DFT results

* an extra Li atom in porous organosilicate glass (SiCOH) with two methyl groups to three Si, charge +1, mean over cells: PBEsol on r2SCAN geometries (remark: not checked against measurements; the glass is a bond-switching model) migration barrier over 10 Å from the lowest-energy site 0.69 eV
* K interstitial in a-SiBCN with 8% H, charge +1, mean over cells: PBEsol on r2SCAN geometries (remark: not checked against measurements; the glass is a bond-switching model; the guest binds to a flaw of the glass in some cells) migration barrier over 10 Å from the lowest-energy site 1.39 eV